DFT results

With r²SCAN+rVV10, we obtain for a surface Cu atom (bonded to 9 Cu, and to C of the adsorbate; level with the adsorbate-free surface's top heavy atom) beside the adsorbed product of the step aniline → NHPh* + H* (aniline dissociates at a bond to H) on bare Cu(111) surface (coverage 1.14 per nm²) (remark: the product may have lower forms) a minimum bond distance r_min(Cu–Cu) of 2.46 Å, a largest bond length d(Cu–Cu) of 2.65 Å and a surface–adsorbate Cu–C bond length of 2.39 Å.